First-principles data

Crystal, Space group, Case, Method, Remark, Result
"initially bare monoclinic HfO2(-111), after adding 10.7 HCl per nm²", -, "one impact of a neutral 25 eV Ar atom, at normal incidence, lateral offsets 1.65 Å from Cl (1.4 Å down from the top) and 0.67 Å from H (4.0 Å down from the top), surface at 0 K", r2SCAN molecular dynamics, "the total energy wasn't well conserved; one trajectory, not a mean", greatest recoil energy of any of the slab's O atoms 7.56 eV; greatest recoil energy of any of the slab's Hf atoms 1.41 eV; greatest recoil energy of any of the slab's H atoms 1.08 eV; greatest recoil energy of any of the slab's Cl atoms 2.44 eV
clean alpha-Al2O3 (1-102), -, "etch step *Al + *OH + HCl(g) → *Al-Cl + H2O(g) (HCl turning OH into H2O; once the site has reacted with 1 HCl), supercell cross-section 1.22 nm²", RPBE//r2SCAN+rVV10, not checked against measurements, "adsorption energy before reaction (negative if bound) -0.07 eV; reaction energy (from the separated reactants to the separated products) 0.81 eV; reaction energy (from the separated reactants to the adsorbed products, before desorption) -0.02 eV"
monoclinic ZrO2, P21/c, "F on O's site next to Nb on Zr's site, charge +1, spin 1/2, on the O site with 3 Zr at a mean 2.09 Å, about C1 symmetry, nucleus: F with 2 Zr at 2.15 to 2.28 Å and 1 Nb at 2.23 Å, part of the defect, 2.23 Å from the atom with the most spin", HSE06 hybrid DFT, in a test radical the isotropic part was over 25% off the all-electron value, isotropic ¹⁹F hyperfine coupling a 5.14 MHz; axial ¹⁹F hyperfine coupling b (A∥ = a + 2b) 22.3 MHz
"Si(100)-(2×1), with one NH2 and one H on each dimer, and every NH2 on the same side of the row", -, "band of the wag of NH2 bonded to Si (4 modes per cell) at the reacting site before the step N-H* + HfCl4 → N-HfCl3* + HCl, 1.2 nm² cell", r2SCAN+rVV10, -, harmonic wavenumber of the band's lowest mode 532 cm-1; harmonic wavenumber of the band's highest mode 550 cm-1
HfZrO4, Pc, "Cr on Hf's site, net spin 1 μB at charge +1 and 2 μB at charge 0", r2SCAN meta-GGA, this method missed its lab check, transition level above valence band (+1/0) 0.74 eV; transition level below conduction band (+1/0) 3.73 eV
amorphous Ga-Zn-O with Ga:Zn = 1:5, -, "O atom (neighbours Ga at 1.84 Å (which has 4 O), Zn at 1.94 Å (4 O), Zn at 2.08 Å (5 O), Zn at 2.32 Å (5 O)), undefected host, quenched structure no. 3, broadening width 1 eV, energies corrected to reproduce the experimental peak in ZnO", r2SCAN with a full core hole, not checked against measurements; a learned potential made the glass, peak cross-section of the O K-edge absorption (1st of 2 peaks) 0.95 Mb; peak cross-section of the O K-edge absorption (2nd of 2 peaks) 0.89 Mb
Sn occupying an interfacial Si site in the coincidence-matched Si-terminated CoSi2(111)/β-Si3N4(0001) heterostructure, -, "on the most strongly compressed Si site, 0.49 nm²/solute, 4:1 matched surface cells, rotated 0°, Si3N4 strained by -1.2%/-1.2%", r2SCAN meta-GGA, "not checked against measurements; an idealized interface, with no sites tried inside the Si3N4; depends on the coverage, as the cell is narrow", segregation energy from a substitutional site in bulk CoSi2 (negative if bound) 1.23 eV
zinc-blende GaSb, -, "Ga vacancy defect (VGa), spin state with total moment 1 μB for defect charge -2 and 0 μB for defect charge -3", r2SCAN + one-dimensional multiphonon theory with HSE06 coupling, "depends on the cell's size; other routes probably dominate; such values missed their lab check badly, and real capture can be far faster", direct multiphonon capture cross-section at 300 K (electron capture at charge -2) 1.2e-18 cm²
amorphous In-Zn oxide (In:Zn = 2:1), -, "In atom (neighbours O at 2.09, 2.11, 2.11, 2.16 and 2.36 Å; H at 1.98 Å; nearest metal Zn at 3.31 Å; 1.95 Å from the defect) at an O vacancy holding one H (charge +1; as H on metal; the missing O was bonded to 3 In and 1 Zn; nearest metals In at 1.9 Å, In at 2.3 Å, In at 2.3 Å, Zn at 2.7 Å and In at 3.3 Å)", r2SCAN meta-GGA, "not checked against measurements; a learned potential made the glass; without the cell's charged background, about 0.2 eV higher per unit of positive charge; with the core hole its sign may differ", initial-state In 1s binding-energy shift (relative to its element's mean in the defect-free film) -0.27 eV; initial-state In 1s binding-energy shift (relative to the same atom without the defect) 0.30 eV
"α-quartz SiO2(10-10) with 7.6 vicinal silanols per nm², after replacing 5.3 OH per nm² by F", -, "reaction OH(surface) + HF(g) → F(surface) + H2O(g), 1.31 nm^2 surface supercell", rev-vdW-DF2//r2SCAN+rVV10, not checked against measurements, mean reaction energy (from zero up to this coverage) -0.18 eV; mean reaction energy (from 2.3 per nm² up to this coverage) -0.20 eV
short-circuited Ti(0001)/ZrO2(001)/Ti(0001) capacitor with a polar Pca2_1 film, -, "8 cation monolayers, misfit taken up by straining the hcp Ti, atomically abrupt interfaces, no domain walls, polarization referred to the cubic fluorite structure", RPBE on r2SCAN+rVV10 geometries, the same calculation in r2SCAN+rVV10 missed its lab check; includes any change in the interface's bonding, change in the electron barrier on polarization switching (pointing away from the electrode minus toward it) 0.31 eV
surface reaction NH3* → NH2* + H* over Ru(0001) at a Me-amd coverage of 3.1 per nm², -, "1.59 nm² cell, Me-amd: N,N'-dimethylacetamidinate", r2SCAN+rVV10//rev-vdW-DF2, the same calculation in rev-vdW-DF2 missed its lab check on clean surfaces' barriers; the clean surface's cell may differ in width, "energy of the transition state less that on the clean surface, both relative to the gas 0.66 eV"